{"compound": "Ni (nickel)", "space_group": "Fm-3m", "system": "in tension along [211], other stresses relaxed", "method": "PBEsol", "remark": "this method missed its lab check; in PBEsol an instability sets in before the peak", "theoretical tensile strength, taken at the first true-stress peak [GPa]": 26.2, "ratio of theoretical strength to Young's modulus (σ_th/E)": 0.088}
{"compound": "Cu (copper)", "space_group": "Fm-3m", "system": "periodically ordered alloy containing 1 Pd_Cu per 16 Cu lattice sites, neutral Cu15Pd cell of symmetry Im-3m, in tension along [110], other stresses relaxed", "method": "PBEsol", "remark": "not checked against measurements; earlier instabilities weren't tested", "theoretical tensile strength, taken at the first true-stress peak [GPa]": 5.57, "nominal tensile strain at the stress maximum [%]": 7.5}
{"compound": "W (wolfram)", "space_group": "Im-3m", "system": "periodically ordered alloy containing 1 Si_W per 16 W lattice sites, neutral W15Si cell of symmetry Pm-3m, in tension along [100], other stresses relaxed", "method": "r²SCAN", "remark": "not checked against measurements; earlier instabilities weren't tested", "theoretical tensile strength, taken at the first true-stress peak [GPa]": 26.6, "nominal tensile strain at the stress maximum [%]": 14, "solute-induced relative change in the host's ideal strength in tension [%]": -17.6}
{"compound": "WS2 (tungsten(IV) sulfide)", "space_group": "P63/mmc", "system": "2H polytype, in tension along [2-1-10], other stresses relaxed", "method": "optB88-vdW", "remark": "the same calculation in r2SCAN+rVV10 missed its lab check; the structure may change to another form before the highest stress", "theoretical tensile strength, taken at the first true-stress peak [GPa]": 19.4}
{"compound": "NiAl", "space_group": "Pm-3m", "system": "under a constant hydrostatic tension of 2 GPa, in tension along [100], other stresses relaxed, stress and strain counted from the hydrostatic state", "method": "RPBE", "remark": "not checked against measurements; in r2SCAN an instability sets in before the peak", "theoretical tensile strength, taken at the first true-stress peak [GPa]": 33.6, "nominal tensile strain at the stress maximum [%]": 57.5}
{"compound": "CaO (burnt lime)", "space_group": "Fm-3m", "system": "in tension along [111], other stresses relaxed", "method": "PBEsol", "remark": "the same calculation in r2SCAN missed its lab check; in r2SCAN an instability sets in before the peak", "theoretical tensile strength, taken at the first true-stress peak [GPa]": 53.7}
{"compound": "ZrN", "space_group": "Fm-3m", "system": "in tension along [110], other stresses relaxed", "method": "RPBE", "remark": "the same calculation in r2SCAN missed its lab check; in r2SCAN an instability sets in before the peak", "theoretical tensile strength, taken at the first true-stress peak [GPa]": 40.5}
{"compound": "WC", "space_group": "P-6m2", "system": "WC-type structure, under a constant hydrostatic tension of 2 GPa, in tension along [0001], other stresses relaxed, stress and strain counted from the hydrostatic state", "method": "PBEsol", "remark": "not checked against measurements; in r2SCAN an instability sets in before the peak", "theoretical tensile strength, taken at the first true-stress peak [GPa]": 107.7, "nominal tensile strain at the stress maximum [%]": 27.5}
{"compound": "AlAs (aluminium arsenide)", "space_group": "F-43m", "system": "under a constant hydrostatic tension of 2 GPa, in tension along [100], other stresses relaxed, stress and strain counted from the hydrostatic state", "method": "PBEsol", "remark": "not checked against measurements", "theoretical tensile strength, taken at the first true-stress peak [GPa]": 20.8, "nominal tensile strain at the stress maximum [%]": 32.5}
{"compound": "SnCu3", "space_group": "Pmmn", "system": "D0a structure, axes b < c < a, in tension along [001], other stresses relaxed", "method": "r²SCAN", "remark": "this method missed its lab check", "theoretical tensile strength, taken at the first true-stress peak [GPa]": 7.19, "ratio of theoretical strength to Young's modulus (σ_th/E)": 0.080}
{"compound": "HfS2 (hafnium(IV) sulfide)", "space_group": "P-3m1", "system": "1T polytype, in tension along [10-10], other stresses relaxed", "method": "r²SCAN+rVV10", "remark": "this method missed its lab check; in r2SCAN+rVV10 an instability sets in before the peak", "theoretical tensile strength, taken at the first true-stress peak [GPa]": 18.1, "ratio of theoretical strength to Young's modulus (σ_th/E)": 0.124}
{"compound": "CdS", "space_group": "P63mc", "system": "wurtzite structure, in tension along [2-1-10], other stresses relaxed", "method": "HSE06 on r²SCAN geometries", "remark": "the same calculation in r2SCAN missed its lab check", "ideal tensile strength (ITS) estimate at the critical strain from r2SCAN [GPa]": 7.57}
{"compound": "TiSi2", "space_group": "Cmcm", "system": "C49 structure, axes a < c < b, in tension along [001], other stresses relaxed", "method": "r²SCAN", "remark": "this method missed its lab check; in r2SCAN an instability sets in before the peak", "theoretical tensile strength, taken at the first true-stress peak [GPa]": 28.8, "ratio of theoretical strength to Young's modulus (σ_th/E)": 0.102}
{"compound": "perfect crystal of hcp Ru", "system": "pulled normal to (30-31) at 0 K with the lateral lattice held and no shear, in its smallest cell, which allows no slip", "method": "PBEsol", "remark": "not checked against measurements", "highest normal stress reached in ideal tensile deformation [GPa]": 51.8}
{"compound": "BN", "space_group": "P63/mmc", "system": "layered hexagonal structure, in tension along [2-1-10], other stresses relaxed", "method": "r²SCAN+rVV10", "remark": "this method missed its lab check; in r2SCAN+rVV10 an instability sets in before the peak", "theoretical tensile strength, taken at the first true-stress peak [GPa]": 116.8, "ratio of theoretical strength to Young's modulus (σ_th/E)": 0.132}
{"compound": "ZnTe (zinc telluride)", "space_group": "F-43m", "system": "in tension along [110], other stresses relaxed", "method": "PBEsol", "remark": "the same calculation in r2SCAN missed its lab check", "theoretical tensile strength, taken at the first true-stress peak [GPa]": 7.61}
{"compound": "InP (indium monophosphide)", "space_group": "F-43m", "system": "periodically ordered alloy containing 1 Te_P per 8 P lattice sites, neutral In8P7Te cell of symmetry F-43m, in tension along [111], other stresses relaxed", "method": "PBEsol", "remark": "not checked against measurements; earlier instabilities weren't tested", "theoretical tensile strength, taken at the first true-stress peak [GPa]": 9.89, "nominal tensile strain at the stress maximum [%]": 17.5, "solute-induced relative change in the host's ideal strength in tension [%]": -21.0}
{"compound": "MoSi2", "space_group": "P6222", "system": "C40 structure, in tension along [10-10], other stresses relaxed", "method": "r²SCAN", "remark": "this method missed its lab check; treated as a metal, though r2SCAN gives it a small gap", "theoretical tensile strength, taken at the first true-stress peak [GPa]": 25.7, "ratio of theoretical strength to Young's modulus (σ_th/E)": 0.064}
{"compound": "CdSe (cadmium(II) selenide)", "space_group": "P63mc", "system": "wurtzite structure, in tension along [2-1-10], other stresses relaxed", "method": "PBEsol", "remark": "the same calculation in r2SCAN missed its lab check", "theoretical tensile strength, taken at the first true-stress peak [GPa]": 5.08}
{"compound": "AlN", "space_group": "F-43m", "system": "in tension along [100], other stresses relaxed", "method": "PBEsol", "remark": "the same calculation in r2SCAN missed its lab check; in r2SCAN an instability sets in before the peak", "theoretical tensile strength, taken at the first true-stress peak [GPa]": 90.6}
{"compound": "Rh2Si", "space_group": "Pnma", "system": "Co2Si-type structure, axes b < a < c, in tension along [100], other stresses relaxed", "method": "RPBE", "remark": "the same calculation in r2SCAN missed its lab check", "theoretical tensile strength, taken at the first true-stress peak [GPa]": 11.1}
{"compound": "NiSi2 (nickel disilicide)", "space_group": "Fm-3m", "system": "fluorite-type structure, in tension along [100], other stresses relaxed", "method": "RPBE", "remark": "the same calculation in r2SCAN missed its lab check; in r2SCAN an instability sets in before the peak", "theoretical tensile strength, taken at the first true-stress peak [GPa]": 26.6}
{"compound": "HfO2", "space_group": "Pca21", "system": "polar orthorhombic structure, axes b < c < a, in tension along [100], other stresses relaxed", "method": "HSE06 on r²SCAN geometries", "remark": "the same calculation in r2SCAN missed its lab check; the functionals may not fail in the same way", "ideal tensile strength (ITS) estimate at the critical strain from r2SCAN [GPa]": 9.34}